First-principles data

## K3NiO4 [I-42m]
r2SCAN meta-GGA results
formation energy from the elements: -1.1 eV atom⁻¹

## F₄MnO₂Ti [P1]
r2SCAN+U results
cell volume per atom: 12 A^3/atom